Calculations on Cd1 Sb2 (space group Pna21) (temperature: 900, bands: hse06, carriers: electrons, doping: 19) with phonons at Γ and the response to a field (r²SCAN) yield a static dielectric constant used in AMSET of 13.6 and an effective polar phonon energy of 13 meV.
Calculations on C2 Li2 Sc1 Y1 (space group R3m) with HSEsol yield a magnetic moment per atom of 0.00 μ_B/atom.
With r²SCAN+rVV10, we obtain for AgNbO3 (space group R3c) a lowest optical phonon frequency at Γ of 67 cm^-1 and a highest zone-centre vibrational frequency including the LO shift of 896 cm^-1.
With r²SCAN, we obtain for Ba1 Nb7 O9 (space group P4/mmm) a magnetic moment per atom of 0.00 μ_B/atom.